Calculated properties

## Nb2Ga (I4/mmm)
PBEsol+SOC results
lowest zone-center optical phonon frequency (negative if imaginary): 183.1 cm-1

## AuTi2C MAX phase
DFT (PBEsol) results
elastic stiffness c33: 334.0 GPa
elastic stiffness c44: 62.58 GPa
ν_VRH: 0.326
longitudinal sound velocity vl (polycrystalline): 5.357 km s⁻¹
transverse acoustic velocity vT in polycrystalline form: 2.724 km s⁻¹
θD^el: 381.7 K